Computed values

- Mo3WN2 [Pmm2], +2% uniaxial strain along [001], other dimensions held: DFT-r2SCAN mean distance to the nearest neighbour 2.123 Å, shortest distance from N to its first shell of neighbours 2.111 Å, longest distance from N to its first shell of neighbours 2.274 Å
- trigonal Ge₄S₅Te₃ [No. 156]: r2SCAN+rVV10 density of states within about 0.4 eV of the Fermi level 0.371 states/eV per atom
- orthorhombic Rb₂NaAgTiSe₄ [No. 21]: PBEsol+DMFT largest lasting moment of a d shell in the paramagnet 0.000 μB, largest instantaneous moment of a d shell 1.513 μB
- rhombohedral PbSi₃Ge₄ [No. 160], (0001) in-plane biaxial strain of -2.25%: DFT-PBEsol volume 22.8 Å³/atom
- orthorhombic LaYNi₈Ge₂ [No. 71]: DFT-HSE06 density of states within about 0.4 eV of the Fermi level 0.426 states/eV per atom, energy of mixing from LaNi4Ge and YNi4Ge in the Cmmm structure 0.262 meV/atom
- monoclinic PtNbSe₄ [No. 10], cell parameters taken from ZrNbSe₄: r2SCAN+D3(BJ) (remark: without LO-TO splitting) highest zone-center phonon 245 cm-1
- orthorhombic SrCdC₂N₄ [No. 63]: SevenNet-0 (machine-learned potential) formation energy -0.44 eV/atom
- Zr3NiO [Cmcm]: PBEsol+DMFT largest lasting moment of a d shell in the paramagnet 0.052 μB, largest instantaneous moment of a d shell 1.059 μB, mass enhancement of the quasiparticles 1.058
- TaPdTe3S [P3m1]: rVV10 volume 25.5 Å³/atom
- B4 ZnO: DFT-PBEsol highest zone-centre vibration of the computed cell 531.2 cm⁻¹
- tetragonal TiRh₂Al₃ [No. 123], (001) in-plane biaxial strain of +0.75%: DFT-r2SCAN density of states within about 0.2 eV of the Fermi level 0.374 states/eV per atom, energy relative to the unstrained cell 1.197 meV/atom, mean in-plane stress, positive in tension 1.830 GPa
- orthorhombic Mg₃Y₆Al₂In [No. 71], shear strain of +3% between the [010] and [001] directions: DFT-r2SCAN lowest optical phonon at the zone centre (negative if imaginary) 50.63 cm⁻¹